DFT results

Pd3Au2Bi (space group P-3m1), (0001) surface by DFT-r2SCAN → surface energy 1.05 J m⁻²
Ni$_{2}$RhP(110) (space group I$\bar{4}$2m, No. 121), without spin polarization by DFT-r2SCAN → surface energy 1.21 J m⁻²
ScPd$_{2}$B(11$\bar{2}$2) (space group P6$_{2}$22, No. 180) by DFT-r2SCAN → surface energy 1.82 J m⁻²
TiCo6Ge6 (space group P6/mmm), (10-11) surface by DFT-r2SCAN → surface energy 1.54 J m⁻²
Ca$_{5}$(BO$_{3}$)$_{3}$F(11$\bar{1}$) (space group Cm, No. 8) by DFT-r2SCAN → surface energy 0.92 J m⁻²
Na$_{4}$Pt$_{3}$O$_{8}$(01$\bar{1}$2) (space group R$\bar{3}$m, No. 166) by DFT-r2SCAN (remark: may be polar) → surface energy 1.09 J m⁻²
ReNi(100) (space group P4/mmm, No. 123), without spin polarization by DFT-r2SCAN → surface energy 2.84 J m⁻²
beta-Li$_{3}$TaO$_{4}$(010) by DFT-r2SCAN → surface energy 0.74 J m⁻²